First-principles data

| Formula | Symmetry | System | Theory | H···A distance (A = nearest acceptor faced by O–H, here O) [Å] | D···A distance (O–H···O, nearest acceptor faced by the bond) [Å] | ∠O–H···O (nearest acceptor faced by O–H) [°] |
|---|---|---|---|---|---|---|
| monoclinic HfO2 | P21/c | interstitial H next to interstitial O, charge -1, C1 symmetry, atom: the defect's H, with 1 O and 2 Hf as neighbours | r2SCAN | 1.94 | 2.88 | 163 |